{"compound": "Na2CuBe3P3", "space_group": "R3m, #160", "method": "r²SCAN+rVV10", "cell volume per atom [Å3/atom]": 15.7}
{"compound": "CrVO4-type titanium(III) phosphate", "space_group": "Cmcm, #63", "method": "HSE06 hybrid DFT", "highest magnetic moment on any atom [Bohr magnetons]": 0.69, "saturation magnetisation μ_0M_s [T]": 0.00, "magnetic energy difference ΔE = E_other − E_FM (lowest-energy other order) [meV per magnetic atom]": -21}